DFT results

compound, symmetry, case, theory, V/N [Å^3/atom]
ScInN2, R-3m, -, DFT (PBEsol), 12
InGa2AlO6, "R3, no. 146", -0.75% (0001) biaxial strain, MACE-MPA-0 (machine-learned potential), 10
HfSSe, P-3m1, at 2 GPa, rev-vdW-DF2, 22
titanium monosilicide, "F-43m, no. 216", pressurized to 12 GPa, DFT (PBEsol), 20